We ran CCSD(T) at the basis limit on the Al(SiH3) + H3Si–AsH2 insertion reaction and found that its precursor complex binding energy is 34.94 kJ/mol, its activation barrier for insertion is 27.37 kJ/mol and its ΔEr is -159.41 kJ/mol.
We ran CCSD(T) at the basis limit on the insertion of N(NH2) into ClH2Si-AsH2 and found that its precursor complex binding energy is 25.67 kJ/mol, its activation barrier for insertion is -24.55 kJ/mol and its ΔEr is -210.70 kJ/mol.